Calculated properties

gaseous BH2(CO), name: carbonyldihydridoboron by ωB97X-D3(BJ) -> Hirshfeld charge on the B atom 0.04 e, Hirshfeld charge on each H atom -0.04 e, Hirshfeld charge on the carbonyl ligand 0.03 e, Hirshfeld spin population on the B atom 0.42, Hirshfeld spin population on each H atom 0.02, Hirshfeld spin population on the carbonyl ligand 0.54
gaseous BHBr⁺, singlet, cation of: bromohydridoboron by ωB97X-D3(BJ) -> Hirshfeld charge on the B atom 0.50 e, Hirshfeld charge on the H atom 0.08 e, Hirshfeld charge on the Br atom 0.42 e
gaseous B(SiH3)3⁺, doublet, rearranged, cation of: tris(silyl)borane by ωB97X-D3(BJ) -> Hirshfeld charge on the B atom -0.15 e, Hirshfeld spin population on the B atom 0.40
gaseous BMe(NH2)2⁺, doublet, cation of: diamino(methyl)borane by ωB97X-D3(BJ) -> Hirshfeld charge on the B atom 0.26 e, Hirshfeld charge on the methyl ligand 0.04 e, Hirshfeld charge on each amido ligand 0.35 e, Hirshfeld spin population on the B atom -0.01, Hirshfeld spin population on the methyl ligand -0.01, Hirshfeld spin population on each amido ligand 0.52
gaseous BMe(NMe3), name: methyl(trimethylamine)boron by ωB97X-D3(BJ) -> Hirshfeld charge on the B atom -0.23 e, Hirshfeld charge on the methyl ligand -0.13 e, Hirshfeld charge on the trimethylamine ligand 0.35 e
gaseous BH3(OMe2), name: (dimethyl ether)trihydridoboron by ωB97X-D3(BJ) -> Hirshfeld charge on the B atom -0.05 e, Hirshfeld charge on each lone H on the central B -0.10 e, Hirshfeld charge on the dimethyl ether ligand 0.36 e
gaseous BHMe, name: hydrido(methyl)boron by ωB97X-D3(BJ) -> Hirshfeld charge on the B atom 0.10 e, Hirshfeld charge on the lone H on the central B -0.06 e, Hirshfeld charge on the methyl ligand -0.04 e, Hirshfeld spin population on the B atom 0.80, Hirshfeld spin population on the lone H on the central B 0.07, Hirshfeld spin population on the methyl ligand 0.13
gaseous BMe2, name: dimethylboron by ωB97X-D3(BJ) -> Hirshfeld charge on the B atom 0.11 e, Hirshfeld charge on each methyl ligand -0.05 e, Hirshfeld spin population on the B atom 0.75, Hirshfeld spin population on each methyl ligand 0.13
gaseous BH3(SMe2), name: (dimethyl sulfide)trihydridoboron by ωB97X-D3(BJ) -> Hirshfeld charge on the B atom -0.13 e, Hirshfeld charge on each lone H on the central B -0.09 e, Hirshfeld charge on the dimethyl sulfide ligand 0.40 e
gaseous BMe3⁺, doublet, cation of: trimethylborane by ωB97X-D3(BJ) -> Hirshfeld charge on the B atom 0.32 e, least positive Hirshfeld charge on one methyl ligand 0.11 e, most positive Hirshfeld charge on one methyl ligand 0.28 e, Hirshfeld spin population on the B atom 0.19, lowest Hirshfeld spin population on one methyl ligand 0.03, highest Hirshfeld spin population on one methyl ligand 0.39
gaseous BF3(thf), name: trifluoro(tetrahydrofuran)boron by ωB97X-D3(BJ) -> Hirshfeld charge on the B atom 0.25 e, least positive Hirshfeld charge on one F atom -0.22 e, most positive Hirshfeld charge on one F atom -0.21 e, Hirshfeld charge on the tetrahydrofuran ligand 0.38 e
gaseous BBr3(py)⁺, doublet, cation of: tribromo(pyridine)boron by ωB97X-D3(BJ) -> Hirshfeld charge on the B atom 0.09 e, least positive Hirshfeld charge on one Br atom -0.01 e, most positive Hirshfeld charge on one Br atom 0.17 e, Hirshfeld charge on the pyridine ligand 0.58 e, Hirshfeld spin population on the B atom 0.02, lowest Hirshfeld spin population on one Br atom 0.00
gaseous BMe(AsH3)⁺, doublet, cation of: (arsine)(methyl)boron by ωB97X-D3(BJ) -> Hirshfeld charge on the B atom 0.21 e, Hirshfeld charge on the methyl ligand 0.11 e, Hirshfeld charge on the arsine ligand 0.68 e, Hirshfeld spin population on the B atom 0.70, Hirshfeld spin population on the methyl ligand 0.10, Hirshfeld spin population on the arsine ligand 0.19
gaseous BMe2(NMe2)⁺, doublet, cation of: (dimethylamino)dimethylborane by ωB97X-D3(BJ) -> Hirshfeld charge on the B atom 0.27 e, Hirshfeld charge on each methyl ligand 0.05 e, Hirshfeld charge on the dimethylamido ligand 0.62 e, Hirshfeld spin population on the B atom 0.04, Hirshfeld spin population on each methyl ligand 0.04, Hirshfeld spin population on the dimethylamido ligand 0.88
gaseous B(NH3), name: ammineboron by ωB97X-D3(BJ) (remark: the neutral has a lower form) -> Hirshfeld charge on the B atom -0.35 e, Hirshfeld charge on the ammine ligand 0.35 e, Hirshfeld spin population on the B atom 0.87, Hirshfeld spin population on the ammine ligand 0.13
gaseous BHEt2, name: diethylborane by ωB97X-D3(BJ) -> Hirshfeld charge on the B atom 0.18 e, Hirshfeld charge on the lone H on the central B -0.07 e, Hirshfeld charge on each ethyl ligand -0.05 e
gaseous BOF⁻, doublet, anion of: fluorooxoboron by ωB97X-D3(BJ) (remark: the ion is at best metastable) -> Hirshfeld charge on the B atom -0.16 e, Hirshfeld charge on the O atom -0.57 e, Hirshfeld charge on the F atom -0.27 e, Hirshfeld spin population on the B atom 0.77, Hirshfeld spin population on the O atom 0.12, Hirshfeld spin population on the F atom 0.11
gaseous B(SiH3)2⁻, triplet, anion of: bis(silyl)boron by ωB97X-D3(BJ) -> Hirshfeld charge on the B atom -0.35 e, Hirshfeld charge on each silyl ligand -0.33 e, Hirshfeld spin population on the B atom 1.19, Hirshfeld spin population on each silyl ligand 0.40
gaseous B(OH2)⁻, singlet, in loosely held pieces, anion of: aquaboron by ωB97X-D3(BJ) -> Hirshfeld charge on the B atom -0.44 e
gaseous BN⁻, doublet, anion of: boron mononitride by ωB97X-D3(BJ) -> Hirshfeld charge on the B atom -0.30 e, Hirshfeld charge on the N atom -0.70 e, Hirshfeld spin population on the B atom 0.89, Hirshfeld spin population on the N atom 0.11
gaseous B(vinyl)Cl2⁻, doublet, anion of: dichloro(vinyl)borane by ωB97X-D3(BJ) -> Hirshfeld charge on the B atom -0.01 e, Hirshfeld charge on the vinyl ligand -0.51 e, least positive Hirshfeld charge on one Cl atom -0.25 e, most positive Hirshfeld charge on one Cl atom -0.23 e, Hirshfeld spin population on the B atom 0.33, Hirshfeld spin population on the vinyl ligand 0.54
gaseous BCl3(NH3)⁻, doublet, in loosely held pieces, anion of: amminetrichloroboron by ωB97X-D3(BJ) (remark: the ion is at best metastable) -> Hirshfeld charge on the B atom -0.12 e, Hirshfeld charge on each Cl atom -0.26 e, Hirshfeld spin population on the B atom 0.67, Hirshfeld spin population on each Cl atom 0.11
gaseous BF3⁻, doublet, anion of: boron trifluoride by ωB97X-D3(BJ) (remark: the ion is at best metastable) -> Hirshfeld charge on the B atom -0.14 e, Hirshfeld charge on each F atom -0.29 e, Hirshfeld spin population on the B atom 0.78, Hirshfeld spin population on each F atom 0.07
gaseous B(CH2tBu)Cl2, name: dichloro(neopentyl)borane by ωB97X-D3(BJ) -> Hirshfeld charge on the B atom 0.17 e, Hirshfeld charge on the neopentyl ligand -0.02 e, Hirshfeld charge on each Cl atom -0.07 e